A Va_Hg[0] center in tetragonal Sn2HgS3 (tin mercury sulfide) [I4/mmm] (cell size N_atoms = 30) was studied in DFT-PBEsol, where its density of states N(E) averaged over approximately EF ± 0.4 eV equals 0.261 states/eV per atom.
Al substituting for Ga in Zr2PdNiCu2Ga2 [P-4m2] (1 in 8) was studied in DFT-r2SCAN, where its density of states N(E) averaged over approximately EF ± 0.4 eV equals 0.395 states/eV per atom.
tetragonal La2Sc2Ge2N [I4/mmm] was studied in HSEsol, where its density of states N(E) averaged over approximately EF ± 0.4 eV equals 0.492 states/eV per atom.
A Ni_B[0] center in hexagonal CaLaPt2Ni6B2 [P6/mmm] (cell size N_atoms = 36) was studied in DFT-HSE06 (remark: doubtful: the average over energy may be far from the value at the Fermi level itself, and can even change the other way), where its density of states N(E) averaged over approximately EF ± 0.4 eV equals 0.341 states/eV per atom.
Within DFT (LDA), a Pt_Rh center in tetragonal Ba2RuRhGe2 (barium ruthenium rhodium germanide) [P-4m2] (sublattice concentration 1/4) is found to have a density of states N(E) averaged over approximately EF ± 0.4 eV of 0.601 states/eV per atom.
monoclinic Sr5AgO6 (strontium silver oxide) [C2/m] was studied in DFT-r2SCAN, where its density of states N(E) averaged over approximately EF ± 0.4 eV equals 0.347 states/eV per atom.
Within r2SCAN+D3(BJ), an O_N center (next to 2 Mg, 3 Nb and 1 Sc) in monoclinic MgScNb2N4 (magnesium scandium niobium nitride) [P2/m] (sublattice concentration 1/16) (remark: doubtful: the cells may differ in a second way, such as a distortion that only some of them made, so their differences needn't come from the stated change) is found to have a density of states N(E) averaged over approximately EF ± 0.4 eV of 0.210 states/eV per atom.
Within DFT-PBEsol, a neutral V-on-Al antisite in V2AlN [R-3m] (28-atom cell) is found to have a density of states N(E) averaged over approximately EF ± 0.4 eV of 0.837 states/eV per atom.
A S_Se center (5-fold site) in cubic CaY6Se8 (calcium yttrium selenide) [Fm-3m] (12.5% S-doped) was studied in TASK, where its density of states N(E) averaged over approximately EF ± 0.4 eV equals 0.227 states/eV per atom.
monoclinic UVMoO6 (uranium vanadium molybdenum oxide) [Cm] was studied in DFT-PBEsol (remark: doubtful), where its density of states N(E) averaged over approximately EF ± 0.4 eV equals 0.892 states/eV per atom and its electron spin polarization in an energy window around EF equals 77.67 %.
Within DFT-HSE06, CrB-type NbB is found to have a density of states N(E) averaged over approximately EF ± 0.4 eV of 0.196 states/eV per atom.
Within HISS, monoclinic La-Rh-In compound La4RhIn [C2/c] is found to have a density of states N(E) averaged over approximately EF ± 0.4 eV of 0.757 states/eV per atom.
Within DFT-PBEsol, a Va_U[0] center in trigonal U2N2Te [P-3m1] (cell size N_atoms = 30) is found to have a density of states N(E) averaged over approximately EF ± 0.4 eV of 1.647 states/eV per atom, an electron spin polarization in an energy window around EF of 69.87 %, a total spin moment ms of the cell of 17.34 Bohr magnetons and a largest single-site spin moment (m_max) of 1.341 Bohr magnetons.
Within DFT-PBEsol, an Ag_Ir center in cubic Nb-Ir compound Nb3Ir [Pm-3n] (sublattice concentration 1/8) is found to have a density of states N(E) averaged over approximately EF ± 0.4 eV of 0.816 states/eV per atom.
A Ni_Cu center in tetragonal PuCu2Si2 (plutonium copper silicide) [I4/mmm] (sublattice concentration 1/10) was studied in DFT-HSE06 (remark: not the ground state), where its density of states N(E) averaged over approximately EF ± 0.4 eV equals 0.234 states/eV per atom, its electron spin polarization in an energy window around EF equals 4.32 %, its total spin moment ms of the cell equals 24.99 Bohr magnetons and its largest single-site spin moment (m_max) equals 4.744 Bohr magnetons.
Within DFT-HSE06, trigonal Co-Ga-Al compound CoGa2Al6 [P31m] is found to have a density of states N(E) averaged over approximately EF ± 0.4 eV of 0.220 states/eV per atom.
Within DFT-PBEsol, a Mo_Ge center in Heusler MnCo2Ge (sublattice concentration 1/8) is found to have a density of states N(E) averaged over approximately EF ± 0.4 eV of 0.461 states/eV per atom, an electron spin polarization in an energy window around EF of 34.62 %, a total spin moment ms of the cell of 41.99 Bohr magnetons and a largest single-site spin moment (m_max) of 3.146 Bohr magnetons.
A B_i[0] center in monoclinic Sr-Zn-Ga compound Sr3Zn8Ga3 [C2/m] (cell size N_atoms = 28) was studied in DFT-PBEsol, where its density of states N(E) averaged over approximately EF ± 0.4 eV equals 0.413 states/eV per atom.
Within vdW-DF3-opt2, B2 VRu [Pm-3m] is found to have a density of states N(E) averaged over approximately EF ± 0.4 eV of 1.651 states/eV per atom.
An Al_i[0] center in tetragonal Sc-Ag-Al compound Sc2AgAl2 [P4/mbm] (cell size N_atoms = 30) was studied in DFT-r2SCAN, where its density of states N(E) averaged over approximately EF ± 0.4 eV equals 0.566 states/eV per atom.
Within OFR2, Bi substituting for Fe (site 1 of 2) in α-FeMoO4 [C2/m] (1 in 4) is found to have a density of states N(E) averaged over approximately EF ± 0.4 eV of 0.286 states/eV per atom, an electron spin polarization in an energy window around EF of -87.47 %, a total spin moment ms of the cell of 11 Bohr magnetons and a largest single-site spin moment (m_max) of 3.574 Bohr magnetons.
A neutral Mo vacancy in MoPt3Ni3 [P63/m] (28-atom cell) was studied in DFT-PBEsol, where its density of states N(E) averaged over approximately EF ± 0.4 eV equals 1.297 states/eV per atom.
tetragonal Ag-In-Ga compound Ag9In2Ga [P4/mmm] was studied in DFT-PBEsol, where its density of states N(E) averaged over approximately EF ± 0.4 eV equals 0.317 states/eV per atom.
Within DFT-r2SCAN, rhombohedral KHfTe2 (potassium hafnium telluride) [R3m] is found to have a density of states N(E) averaged over approximately EF ± 0.4 eV of 0.466 states/eV per atom.
Within DFT-r2SCAN, rhombohedral VMn3Te8 (vanadium manganese telluride) [R-3m] is found to have a density of states N(E) averaged over approximately EF ± 0.4 eV of 0.423 states/eV per atom, an electron spin polarization in an energy window around EF of 58.00 % and a largest single-site spin moment (m_max) of 3.680 Bohr magnetons.
Within DFT-PBEsol, a Va_La[0] center in tetragonal BaLaTe2 (barium lanthanum telluride) [P4/mmm] (cell size N_atoms = 32) (remark: doubtful) is found to have a density of states N(E) averaged over approximately EF ± 0.4 eV of 0.341 states/eV per atom.
Within DFT-PBEsol, tetragonal W-Sn compound W8Sn [I4/mmm] is found to have a density of states N(E) averaged over approximately EF ± 0.4 eV of 0.421 states/eV per atom.
Within r2SCAN+D3(BJ), vanadium replacing Ti in 1T-TiTe2 [P-3m1] (sublattice concentration 1/9) is found to have a density of states N(E) averaged over approximately EF ± 0.4 eV of 0.432 states/eV per atom, an electron spin polarization in an energy window around EF of 20.69 %, a total spin moment ms of the cell of 2.179 Bohr magnetons and a largest single-site spin moment (m_max) of 1.969 Bohr magnetons.
Within DFT (LDA), NiAgCu2In2 [P3m1] is found to have a density of states N(E) averaged over approximately EF ± 0.4 eV of 0.353 states/eV per atom.
Within r2SCAN+SOC, a Sn_Zn[0] center in orthorhombic Ti-Nb-Zn-Sn compound TiNbZnSn [Pmmm] (cell size N_atoms = 32) is found to have a density of states N(E) averaged over approximately EF ± 0.4 eV of 0.470 states/eV per atom.
Within optB88-vdW, orthorhombic Pt-Cu-Al compound Pt2CuAl [Pmmm] is found to have a density of states N(E) averaged over approximately EF ± 0.4 eV of 0.247 states/eV per atom.
A Co_Cr center in tetragonal Cr-Ga-Al compound CrGaAl2 [I4/mmm] (sublattice concentration 1/8) was studied in DFT-HSE06, where its density of states N(E) averaged over approximately EF ± 0.4 eV equals 0.245 states/eV per atom, its electron spin polarization in an energy window around EF equals 1.29 %, its total spin moment ms of the cell equals 1.5 Bohr magnetons and its largest single-site spin moment (m_max) equals 3.443 Bohr magnetons.